Computed values

HSE06 predicts that magnesium aluminum nitride (Mg<sub>2</sub>Al<sub>6</sub>N) in Fm-3m has a density of states within about 0.2 eV of the Fermi energy of 0.401 states/eV per atom.

LDA predicts that the Pd-Au-Ag-Sn compound Pd<sub>2</sub>AuAgSn<sub>4</sub> in P-3m1 (ε_[0001] = +1%, uniaxial) has a density of states within about 0.2 eV of the Fermi energy of 0.368 states/eV per atom.

TM gives Ba3GaO in Pm-3m a density of states within about 0.2 eV of the Fermi energy of 0.985 states/eV per atom.

PBEsol predicts that the Nb-V compound Nb<sub>8</sub>V in I4/mmm (-2.4% [001] uniaxial strain, lateral dimensions fixed) has a density of states within about 0.2 eV of the Fermi energy of 1.421 states/eV per atom, an E(ε) − E(0) of 9.004 meV per atom and a σ (uniaxial, tension positive) of -6.962 GPa.

HLE17 gives C40 titanium disilicide (pressurized to 1.5 GPa) a density of states within about 0.2 eV of the Fermi energy of 0.437 states/eV per atom.

PBEsol predicts that tungsten antimonide (WSb<sub>4</sub>) in C2/c has a density of states within about 0.2 eV of the Fermi energy of 0.399 states/eV per atom, a G<sub>Hill</sub> of 28.07 GPa, a Young's modulus (Voigt–Reuss–Hill average) of 74.80 GPa, a Voigt-Reuss-Hill Poisson ratio ν<sub>VRH</sub> of 0.333, a longitudinal wave velocity of the polycrystalline aggregate of 3.629 km/s and an aggregate shear-wave velocity V<sub>S</sub> of 1.817 km/s.

PBEsol predicts that Pt2Co5Ni3 in P3m1 (at 10 GPa) has a density of states within about 0.2 eV of the Fermi energy of 1.027 states/eV per atom, a spin polarization ratio near the Fermi energy of -67.51 % and a largest atomic spin magnetic moment of 1.794 μ_B.

rSCAN gives the Nb-Pt compound NbPt<sub>2</sub> in Fd-3m a density of states within about 0.2 eV of the Fermi energy of 1.170 states/eV per atom.